DFT results

* amorphous-phase InGaZnO$_4$, O atom (bonded to 1 In and 2 Ga; 3.89 Å from the defect) at interstitial H (charge +1; as a hydroxyl; nearest metals Zn at 2.3 Å, Ga at 2.4 Å, Zn at 2.8 Å, In at 3.0 Å and Ga at 3.1 Å): DFT-r2SCAN (remark: such values missed their lab check; a learned potential made the glass; the structure isn't a minimum in HSE06; includes a lasting rearrangement of the glass) C_Q(¹⁷O) 6.02 MHz, electric-field-gradient (EFG) asymmetry η 0.51